- LaKF4 (#123): GGA-PBEsol strong-absorption onset (α = 10 μm⁻¹) 7.073 eV, 589 nm reflectivity 5.062 %, index of refraction at 589 nm 1.581, optical extinction coefficient at a wavelength of 589 nm 0.000, index of refraction at 193 nm 1.822, optical extinction coefficient at a wavelength of 193 nm 0.000
- Nb3Sb (#223): r²SCAN electronic DOS in a window of about ±0.4 eV centered on the Fermi energy 0.673 states/eV per atom